Computed values

With HSE06 ΔSCF, we obtain for a Si atom (bonded to 2 O at 1.64 Å, 1 C at 2.01 Å and 1 Si at 2.48 Å; 1.6 Å from the defect's centre; 1.3 Å into the amorphous SiO2 from the interface) at an O vacancy (charge 0; 1.7 Å into the amorphous SiO2 from the interface) in a stack of SiO2 on 4H-SiC(11-20) (remark: atoms' shifts narrowly missed their lab check; one small model of the interface; the frozen core made Si's shifts 12% too large in test molecules; includes this model's interface dipole) a core-level Si 2p binding-energy shift (relative to the mean line inside the 4H-SiC without the defect) of 1.17 eV.

With PBEsol ΔSCF on HSE06 geometries, we obtain for a Si atom (bonded to 1 H at 1.47 Å, 2 Si at 2.31 to 2.33 Å and 1 Ge at 2.39 Å; bonded to the added H; 1.5 Å into the Si0.75Ge0.25 from the Si0.75Ge0.25/SiO2 interface at the channel's upper face) at a Si vacancy with added 4 H (charge 0; 3.0 Å into the Si0.75Ge0.25 from the Si0.75Ge0.25/SiO2 interface at the channel's upper face) in a stack of HfO<sub>2</sub>/SiO<sub>2</sub> on (001) Si<sub>0.75</sub>Ge<sub>0.25</sub> coherently strained to silicon (remark: atoms' shifts narrowly missed their lab check; one small model of the interface; the alloy is an ordered stand-in; the frozen core made Si's shifts 12% too large in test molecules) a core-level Si 2p binding-energy shift (relative to the same atom without the defect) of -0.05 eV, an initial-state part of the Si 2p shift (relative to the same atom without the defect) of -0.26 eV and a final-state (screening) part of the Si 2p shift (relative to the same atom without the defect) of 0.21 eV.

Calculations on a Si atom (bonded to 4 Si at 2.35 to 2.62 Å; 2.1 Å from the defect's centre; 0.7 Å into the Si from the interface) at a Si vacancy (charge -2; 2.0 Å into the Si from the interface) in a stack of Si<sub>0.5</sub>Ge<sub>0.5</sub> grown pseudomorphically on Si(001) with PBEsol ΔSCF on HSE06 geometries (remark: atoms' shifts narrowly missed their lab check; one small model of the interface; the frozen core made Si's shifts 12% too large in test molecules; includes this model's interface dipole) yield a core-level Si 2p binding-energy shift (relative to the mean line inside the Si0.5Ge0.5 without the defect) of -0.72 eV, an initial-state part of the Si 2p shift (relative to the mean line inside the Si0.5Ge0.5 without the defect) of -0.60 eV and a final-state (screening) part of the Si 2p shift (relative to the mean line inside the Si0.5Ge0.5 without the defect) of -0.12 eV.

Calculations on a Si atom (bonded to 4 Si at 2.34 to 2.37 Å; 4.4 Å from the defect's centre; 2.4 Å into the Si from the interface) at P on Si's site with added H (charge 0; 3.2 Å into the Si from the interface) in a stack of SiO2 on Si(001) with r²SCAN ΔSCF on HSE06 geometries (remark: atoms' shifts narrowly missed their lab check; one small model of the interface; the frozen core made Si's shifts 12% too large in test molecules) yield a core-level Si 2p binding-energy shift (relative to the mean line inside the Si without the defect) of -0.21 eV.

With PBEsol ΔSCF on HSE06 geometries, we obtain for a Si atom (bonded to 1 O at 1.68 Å and 2 Si at 2.41 Å; 2.2 Å from the defect's centre; 0.2 Å into the Si from the interface) at an O vacancy with added 2 H (charge +2; 1.4 Å into the amorphous HfO2 from the interface) in a stack of HfO2 on Si(001) (remark: atoms' shifts narrowly missed their lab check; one small model of the interface; the passivant doesn't stay bonded at the defect; the frozen core made Si's shifts 12% too large in test molecules) a core-level Si 2p binding-energy shift (relative to the same atom without the defect) of -0.50 eV, an initial-state part of the Si 2p shift (relative to the same atom without the defect) of -0.13 eV and a final-state (screening) part of the Si 2p shift (relative to the same atom without the defect) of -0.37 eV.

With HSE06 ΔSCF on r²SCAN geometries, we obtain for a chlorine–aluminum defect pair (Cl<sub>C</sub>–Al<sub>Si</sub>) in 4H-carborundum (4H polytype, charge -2, on the C site with 4 Si at 1.88 to 1.90 Å and the Si site with 4 C at 1.88 to 1.89 Å, atom: Si with 3 C at 1.85 Å and 3 Si at 2.47 to 2.49 Å, 2.6 Å from the defect) (remark: such values missed their lab check; the frozen core may make Si's shifts 10 to 20% too large) a core-level Si 2p binding-energy shift (relative to the same site in the perfect crystal) of -1.78 eV and a core-level Si 2p binding-energy shift (relative to the mean over Si's sites in the perfect crystal) of -1.76 eV.

With PBEsol ΔSCF on HSE06 geometries, we obtain for a Si atom (bonded to 2 O at 1.60 to 1.75 Å and 2 N at 1.67 Å; 1.6 Å from the defect's centre; 1.0 Å into the amorphous Si4O5N2 from the interface) at an N vacancy (charge +1; 0.4 Å into the amorphous Si4O5N2 from the interface) in a stack of Si<sub>4</sub>O<sub>5</sub>N<sub>2</sub>-covered Si(001) (remark: atoms' shifts narrowly missed their lab check; one small model of the interface; atoms move off their sites; the frozen core made Si's shifts 12% too large in test molecules) a core-level Si 2p binding-energy shift (relative to the same atom without the defect) of 1.30 eV, an initial-state part of the Si 2p shift (relative to the same atom without the defect) of 1.27 eV and a final-state (screening) part of the Si 2p shift (relative to the same atom without the defect) of 0.03 eV.